Calculated properties

Mo at the Σ9 (221)[1-10] symmetric tilt grain boundary in fcc Rh, 1.15 solute atoms per nm² by RPBE (remark: the same calculation in r2SCAN missed its lab check) -> segregation energy from its most stable site in bulk Rh (negative if bound) (most stable site) -0.15 eV